Simulation summary

BrNiO3Sr2 (space group P4/nmm) was studied in DFT-r2SCAN, where its elastic constant C13 equals 17.71 GPa, its elastic constant C33 equals 28.62 GPa, its elastic constant C44 equals 18.05 GPa, its largest spin moment on one atom equals 0.938 μB, its Poisson's ratio (Hill average) equals 0.204 and its longitudinal speed of sound in a polycrystal equals 3.925 km/s. B2Fe2Pd (space group P4/mbm) was studied in DFT (LDA), where its elastic constant C13 equals 221.2 GPa, its elastic constant C33 equals 332.6 GPa, its elastic constant C44 equals 160.8 GPa, its largest spin moment on one atom equals 1.496 μB, its magnetocrystalline anisotropy (positive for an easy axis) equals -0.158 meV/atom and its magnetocrystalline anisotropy per volume (positive for an easy axis) equals -2.804 MJ/m³. CuPd2Sn (space group P4/mmm) was studied in DFT-HSE06, where its elastic constant C13 equals 136.7 GPa, its elastic constant C33 equals 193.8 GPa, its elastic constant C44 equals 62.52 GPa, its Poisson's ratio (Hill average) equals 0.360, its longitudinal speed of sound in a polycrystal equals 4.437 km/s and its transverse speed of sound in a polycrystal equals 2.075 km/s. Within DFT-r2SCAN, AgAlCu2 (space group P4/mmm) is found to have an elastic constant C13 of 132.5 GPa, an elastic constant C33 of 144.8 GPa, an elastic constant C44 of 91.56 GPa, a Poisson's ratio (Hill average) of 0.372, a longitudinal speed of sound in a polycrystal of 4.822 km/s and a transverse speed of sound in a polycrystal of 2.176 km/s. CoPtCu3Al3 (space group P4mm) was studied in DFT-PBEsol, where its elastic constant C13 equals 154.2 GPa, its elastic constant C33 equals 208.9 GPa, its elastic constant C44 equals 119.0 GPa, its largest spin moment on one atom equals 0.580 μB and its Poisson's ratio (Hill average) equals 0.359. Fe5GaSn2 (space group I4/mmm) was studied in DFT (LDA) (remark: doubtful: it relaxed to a cell whose proportions differ from the given one's by over 8%), where its elastic constant C13 equals 167.3 GPa, its elastic constant C33 equals 301.2 GPa, its elastic constant C44 equals 131.0 GPa, its largest spin moment on one atom equals 2.466 μB, its magnetocrystalline anisotropy (positive for an easy axis) equals -0.022 meV/atom and its magnetocrystalline anisotropy per volume (positive for an easy axis) equals -0.281 MJ/m³. Within DFT-PBEsol, ZnSc2SnO6 (space group R3) is found to have an elastic constant C13 of 109.9 GPa, an elastic constant C33 of 229.2 GPa, an elastic constant C44 of 59.67 GPa, a Poisson's ratio (Hill average) of 0.332, a longitudinal speed of sound in a polycrystal of 6.932 km/s and a transverse speed of sound in a polycrystal of 3.479 km/s. Cs2YScTe4 (space group P-3m1) was studied in DFT-r2SCAN, where its elastic constant C13 equals 18.30 GPa, its elastic constant C33 equals 58.43 GPa, its elastic constant C44 equals 18.98 GPa, its Poisson's ratio (Hill average) equals 0.254, its longitudinal speed of sound in a polycrystal equals 3.281 km/s and its transverse speed of sound in a polycrystal equals 1.884 km/s. Within rev-vdW-DF2, I2Sr2Te (space group R-3m) is found to have an elastic constant C13 of 10.03 GPa, an elastic constant C33 of 21.60 GPa, an elastic constant C44 of 7.74 GPa and a Poisson's ratio (Hill average) of 0.267. Within rVV10, S8Sn2TiV (space group P-3m1) is found to have an elastic constant C13 of 17.75 GPa, an elastic constant C33 of 37.66 GPa, an elastic constant C44 of 9.81 GPa, a largest spin moment on one atom of 1.146 μB and a Poisson's ratio (Hill average) of 0.273. Hg2Mg3S4Se (space group I-4m2) was studied in DFT-PBEsol, where its elastic constant C13 equals 49.78 GPa, its elastic constant C33 equals 63.87 GPa, its elastic constant C44 equals 23.65 GPa, its Poisson's ratio (Hill average) equals 0.368, its longitudinal speed of sound in a polycrystal equals 4.099 km/s and its transverse speed of sound in a polycrystal equals 1.872 km/s. RbZnCoH6 (space group P312) was studied in DFT-r2SCAN, where its elastic constant C13 equals 15.75 GPa, its elastic constant C33 equals 61.30 GPa, its elastic constant C44 equals 10.63 GPa, its Poisson's ratio (Hill average) equals 0.294, its longitudinal speed of sound in a polycrystal equals 4.350 km/s and its transverse speed of sound in a polycrystal equals 2.349 km/s. Within vdW-DF3-opt2, Br2GeI2Rb2 (space group I4/mmm) is found to have an elastic constant C13 of 6.72 GPa, an elastic constant C33 of 33.38 GPa, an elastic constant C44 of 2.63 GPa, a Poisson's ratio (Hill average) of 0.323, a longitudinal speed of sound in a polycrystal of 2.594 km/s and a transverse speed of sound in a polycrystal of 1.327 km/s. Within WC, Li4S4Ti (space group I-42m) is found to have an elastic constant C13 of 16.89 GPa, an elastic constant C33 of 27.17 GPa, an elastic constant C44 of 8.85 GPa, a Poisson's ratio (Hill average) of 0.294, a longitudinal speed of sound in a polycrystal of 4.738 km/s and a transverse speed of sound in a polycrystal of 2.559 km/s. Within DFT-r2SCAN, CuHfRh2 (space group P4/mmm) is found to have an elastic constant C13 of 180.7 GPa, an elastic constant C33 of 290.1 GPa, an elastic constant C44 of 115.1 GPa, a Poisson's ratio (Hill average) of 0.313, a longitudinal speed of sound in a polycrystal of 5.090 km/s and a transverse speed of sound in a polycrystal of 2.657 km/s. LuN2Nb (space group P6_3/mmc) was studied in DFT-r2SCAN, where its elastic constant C13 equals 128.9 GPa, its elastic constant C33 equals 546.5 GPa, its elastic constant C44 equals 187.9 GPa, its Poisson's ratio (Hill average) equals 0.212, its longitudinal speed of sound in a polycrystal equals 6.954 km/s and its transverse speed of sound in a polycrystal equals 4.202 km/s. Ca2Cu2ZnO2S2 (space group I4/mmm) was studied in DFT-PBEsol, where its elastic constant C13 equals 52.48 GPa, its elastic constant C33 equals 121.0 GPa, its elastic constant C44 equals 35.83 GPa, its Poisson's ratio (Hill average) equals 0.294, its longitudinal speed of sound in a polycrystal equals 5.744 km/s and its transverse speed of sound in a polycrystal equals 3.104 km/s. Within DFT-HSE06, MgPb4S2Se3 (space group R-3m) is found to have an elastic constant C13 of 41.39 GPa, an elastic constant C33 of 88.46 GPa, an elastic constant C44 of 40.38 GPa, a Poisson's ratio (Hill average) of 0.277, a longitudinal speed of sound in a polycrystal of 3.627 km/s and a transverse speed of sound in a polycrystal of 2.014 km/s. AlMgPt2 (space group P4/mmm) was studied in DFT-r2SCAN, where its elastic constant C13 equals 129.6 GPa, its elastic constant C33 equals 223.1 GPa, its elastic constant C44 equals 81.89 GPa, its Poisson's ratio (Hill average) equals 0.311, its longitudinal speed of sound in a polycrystal equals 4.561 km/s and its transverse speed of sound in a polycrystal equals 2.389 km/s. Within DFT-PBEsol, CdLaPS (space group R-3m) (in the LaZnPS lattice) is found to have an elastic constant C13 of 63.61 GPa, an elastic constant C33 of 121.7 GPa, an elastic constant C44 of 36.98 GPa, a Poisson's ratio (Hill average) of 0.336, a longitudinal speed of sound in a polycrystal of 4.770 km/s and a transverse speed of sound in a polycrystal of 2.369 km/s. AuBGeS4 (space group I-4) (in the AgBGeS4 lattice) was studied in DFT-PBEsol, where its elastic constant C13 equals 55.06 GPa, its elastic constant C33 equals 83.21 GPa, its elastic constant C44 equals 17.25 GPa, its Poisson's ratio (Hill average) equals 0.354, its longitudinal speed of sound in a polycrystal equals 4.140 km/s and its transverse speed of sound in a polycrystal equals 1.970 km/s. Within DFT-PBEsol, Ba2BrInO3 (space group P4/nmm) is found to have an elastic constant C13 of 35.86 GPa, an elastic constant C33 of 68.42 GPa, an elastic constant C44 of 29.39 GPa, a Poisson's ratio (Hill average) of 0.274, a longitudinal speed of sound in a polycrystal of 4.074 km/s and a transverse speed of sound in a polycrystal of 2.274 km/s. Al2As5GaIn2 (space group I-4m2) was studied in DFT-PBEsol, where its elastic constant C13 equals 49.30 GPa, its elastic constant C33 equals 94.05 GPa, its elastic constant C44 equals 43.10 GPa, its Poisson's ratio (Hill average) equals 0.277, its Vickers hardness (empirical estimate) equals 5.093 GPa and its longitudinal speed of sound in a polycrystal equals 4.748 km/s. COSe (space group R3m) was studied in DFT (LDA), where its elastic constant C13 equals 3.05 GPa, its elastic constant C33 equals 59.74 GPa, its elastic constant C44 equals 4.11 GPa and its Poisson's ratio (Hill average) equals 0.273.